{"compound": "Hf2MoGa5", "space_group": "I4/mmm", "method": "DFT-r2SCAN", "computed band gap in the presence of spin-orbit coupling [eV]": 0.00}
{"compound": "Mg16Al12Sb", "space_group": "Cm, monoclinic", "method": "DFT-r2SCAN", "computed band gap in the presence of spin-orbit coupling [eV]": 0.00}
{"compound": "CsPtWO6", "space_group": "Imma, orthorhombic", "method": "DFT-r2SCAN", "computed band gap in the presence of spin-orbit coupling [eV]": 0.00}
{"compound": "Y3Pt4Ge6", "space_group": "P2_1/m, monoclinic", "method": "DFT-r2SCAN", "computed band gap in the presence of spin-orbit coupling [eV]": 0.00}
{"compound": "MgTiPt2Bi2", "space_group": "I-42d, tetragonal", "method": "DFT-HSE06", "computed band gap in the presence of spin-orbit coupling [eV]": 0.07}
{"compound": "Ta2NiSe6", "space_group": "C2/m", "method": "DFT-HSE06", "computed band gap in the presence of spin-orbit coupling [eV]": 0.00}
{"compound": "WCr", "space_group": "Imma, orthorhombic", "method": "DFT-r2SCAN", "computed band gap in the presence of spin-orbit coupling [eV]": 0.00}
{"compound": "MgTaPt6", "space_group": "P4/mmm, tetragonal", "method": "DFT-r2SCAN", "computed band gap in the presence of spin-orbit coupling [eV]": 0.00}